Within TASK, a V_O–H complex near the interface of Al<sub>2</sub>O<sub>3</sub> with As-terminated GaAs(001) (depth 1.8 Å into a-Al<sub>2</sub>O<sub>3</sub> above interface 1, the upper GaAs(001) face with As termination) (remark: one site in one model; one charge is only metastable; the same calculation in HSE06 missed its lab check) is found to have a +1/-1 CTL relative to the GaAs VBM of -0.03 eV.